According to DFT (LDA), TlFe3Te3 (space group No. 176) (uniaxial [0001] strain of +2.4%) has a DOS near EF (about ±0.4 eV) of 0.700 states/eV per atom, a DOS spin polarization near EF of 38.13 % and a highest spin moment of any atom of 2.034 μB. According to PBE+D3(BJ), PbIn4Te7 (space group P-3m1) has a DOS near EF (about ±0.4 eV) of 0.332 states/eV per atom. At the DFT-PBEsol level, MnIr (space group No. 12) (+1.5% biaxial strain in (001), no Poisson relaxation) shows a DOS near EF (about ±0.4 eV) of 0.893 states/eV per atom, a highest spin moment of any atom of 2.801 μB, a strain-induced change in total energy of 8.240 meV/atom and an average in-plane normal stress (+ tensile, − compressive) of 7.166 GPa. According to PBE+D3(BJ), VBiTe4 (space group No. 31) (constrained to the BiTaTe4 lattice) has a DOS near EF (about ±0.4 eV) of 0.709 states/eV per atom, a DOS spin polarization near EF of 38.28 % and a highest spin moment of any atom of 1.286 μB. At the DFT (r2SCAN) level, CrMo5Zr2N8 (space group No. 10) (external pressure of 6 GPa) shows a DOS near EF (about ±0.4 eV) of 0.436 states/eV per atom. According to r2SCAN+rVV10, ZrSnGe2Se8 (space group No. 25) has a DOS near EF (about ±0.4 eV) of 0.384 states/eV per atom. According to WC, Ti3Zr4HfSi8 (space group No. 6) (-1.5% (001) biaxial strain) has a DOS near EF (about ±0.4 eV) of 0.350 states/eV per atom. According to DFT (r2SCAN), MoNbTaP3 (space group No. 38) (uniaxial [100] strain of -1%) has a DOS near EF (about ±0.4 eV) of 0.341 states/eV per atom, a strain-induced change in total energy of 1.425 meV/atom and a σ (uniaxial, tension positive) of -3.192 GPa. According to optB86b-vdW, ordered SnS1.5Se0.5 (space group No. 164) (constrained to the Mo2S3Se lattice) has a DOS near EF (about ±0.4 eV) of 0.408 states/eV per atom. According to DFT (LDA), HgSb (space group No. 61) has a DOS near EF (about ±0.4 eV) of 0.154 states/eV per atom. According to BLYP, NiCoVSi3 (space group No. 160) has a DOS near EF (about ±0.4 eV) of 0.582 states/eV per atom. At the AM05 level, Pt5CoGeSi5 (space group No. 6) shows a DOS near EF (about ±0.4 eV) of 0.175 states/eV per atom. According to r2SCAN+rVV10, WNbTe4 (space group No. 31) has a DOS near EF (about ±0.4 eV) of 0.346 states/eV per atom. According to DFT (r2SCAN), In4Cu7Pd (space group No. 164) (uniaxial [11-20] strain of +1%) has a DOS near EF (about ±0.4 eV) of 0.220 states/eV per atom. At the PBE+D3(BJ) level, Pt3TiSSe7 (space group No. 156) (+2.4% (11-20) biaxial strain) (remark: doubtful) shows a DOS near EF (about ±0.4 eV) of 0.293 states/eV per atom. At the DFT-PBE level, MnNiO2 (space group P2/m) shows a DOS near EF (about ±0.4 eV) of 0.790 states/eV per atom and a highest spin moment of any atom of 4.217 μB. At the DFT-PBEsol level, ZrNb3O8 (space group No. 121) (-0.75% (110) biaxial strain) (remark: doubtful) shows a DOS near EF (about ±0.4 eV) of 0.732 states/eV per atom. According to optB88-vdW, Au3PdSr2Ge4 (space group No. 72) (Ibam ordering, 50% unlike pairs) has a DOS near EF (about ±0.4 eV) of 0.396 states/eV per atom. According to rSCAN, Ti6Nb2Si7Ge (space group No. 47) (external pressure of 4 GPa) has a DOS near EF (about ±0.4 eV) of 0.543 states/eV per atom. According to DFT-PBE, rutile vanadium dioxide (antiferromagnetic order between adjacent (110) planes) has a DOS near EF (about ±0.4 eV) of 0.722 states/eV per atom, a highest spin moment of any atom of 0.673 μB and an energy relative to the solution obtained from ferromagnetic initial spins of 66.61 meV per V atom. At the rSCAN level, VTa3Se10 (space group No. 8) shows a DOS near EF (about ±0.4 eV) of 0.460 states/eV per atom. According to DFT-PBE, TiBiO3 (space group No. 160) has a DOS near EF (about ±0.4 eV) of 0.556 states/eV per atom. According to DFT-PBE, TiTaO4 (space group Pmn21) (on the lattice of TiVO4) (remark: doubtful) has a DOS near EF (about ±0.4 eV) of 0.415 states/eV per atom and a DOS spin polarization near EF of 19.68 %. At the DFT-PBEsol level, Fe7Co4Ni3 (space group P4/mmm) (-1.5% uniaxial strain along [001]) shows a DOS near EF (about ±0.4 eV) of 1.035 states/eV per atom, a DOS spin polarization near EF of -66.10 %, a highest spin moment of any atom of 2.721 μB and a σ (uniaxial, tension positive) of -1.149 GPa. According to DFT-PBE, V2Mo2Ge3Si5 (space group Amm2) has a DOS near EF (about ±0.4 eV) of 0.359 states/eV per atom. According to DFT-PBEsol, MnFe2 (space group C2/m) (-1.2% uniaxial strain along [001]) has a DOS near EF (about ±0.4 eV) of 1.150 states/eV per atom, a highest spin moment of any atom of 1.380 μB, a strain-induced change in total energy of 1.850 meV/atom and a σ (uniaxial, tension positive) of -4.635 GPa. At the DFT-PBE level, GaTi2SeS2 (space group No. 5) shows a DOS near EF (about ±0.4 eV) of 0.630 states/eV per atom. At the DFT-PBE level, spinel tricobalt tetrasulfide (-1.5% (110) biaxial strain) shows a DOS near EF (about ±0.4 eV) of 0.645 states/eV per atom, a strain-induced change in total energy of 4.126 meV/atom and an average in-plane normal stress (+ tensile, − compressive) of -3.039 GPa. According to DFT (LDA), PbMoO3 (space group Pm-3m) (on the lattice of PbBiO3) has a DOS near EF (about ±0.4 eV) of 0.627 states/eV per atom. At the DFT (LDA) level, Fe2CO (space group R-3m) (no spin) shows a DOS near EF (about ±0.4 eV) of 1.518 states/eV per atom. According to DFT (r2SCAN), Mo6C5 (space group No. 12) has a DOS near EF (about ±0.4 eV) of 0.418 states/eV per atom. At the DFT-PBEsol level, CoNiSi4 (space group C2/m) (+3% uniaxial strain along [001]) shows a DOS near EF (about ±0.4 eV) of 0.205 states/eV per atom.